Computed values

Calculations on a 180°-rotated stack of CdI2-type monolayer ZnBr2 on monolayer HfSe2 with AbC BaC registry (registry given bottom first, anions in caps, strained to a shared lattice constant a) with LDA (remark: not checked against measurements) yield a valence band edge referenced to the upper vacuum level of -5.470 eV and an E_C − E_vac,top of -5.228 eV. Calculations on a 180°-rotated stack of CdI2-type monolayer ZnBr2 on monolayer ZrS2 with AbC BaC registry (registry given bottom first, anions in caps, strained to a shared lattice constant a) with rev-vdW-DF2 (remark: not checked against measurements) yield a valence band edge referenced to the upper vacuum level of -6.583 eV and an E_C − E_vac,top of -5.383 eV. Calculations on a bilayer of α-In2Se3-type Ga2Te3 (fourfold side down) on α-In2Se3-type Ga2Te3 (fourfold side up) in AcBbA CbBaC stacking (stacking listed bottom to top, anions in uppercase) with rev-vdW-DF2 (remark: not checked against measurements; rough, as the gap is nearly or fully closed; a layer's own planes slip at some shifts, so it may keep its form only by symmetry) yield a valence band edge referenced to the upper vacuum level of -5.258 eV and an E_C − E_vac,top of -5.207 eV. With r2SCAN+rVV10, we obtain for GaInSe2Te monolayer (α-In2Se3 type, Se-Ga-Te-In-Se bottom to top) (reversed form, fourfold metal above, in the cell of the polar form with fourfold metal below) (remark: not checked against measurements) an E_v relative to the top-surface vacuum level (maximum at k = 0.13 × ΓM from Γ) of -4.771 eV and a conduction band edge at Γ with respect to the vacuum level above the slab of -4.304 eV.